First-principles data

[RPBE//r2SCAN+rVV10] H-covered Ge(001)-2×1, neutral Se atom on Ge's site, 1.28 nm² cell (remark: r2SCAN+rVV10 missed its lab check; includes a rearrangement of the surface): surface-layer segregation energy, referenced to the ninth layer, negative if favourable = -0.80 eV, energy of the atom in the third layer under a dimer row relative to the ninth layer = -0.64 eV
[rev-vdW-DF2//r2SCAN+rVV10] clean Ge(001)-2×1, strained by −3.0% in its plane, neutral N atom on Ge's site, 1.20 nm² cell (remark: r2SCAN+rVV10 missed its lab check; may include the trapping of the dopant's carrier): surface-layer segregation energy, referenced to the ninth layer, negative if favourable = -1.79 eV, layer-9-to-layer-4 segregation energy, inter-row position, negative values favour segregation = 0.00 eV, segregation energy from layer 9 to layer 4 (beneath a dimer row), negative if favorable = -0.75 eV, segregation energy from layer 9 to layer 6, negative if favorable = -0.12 eV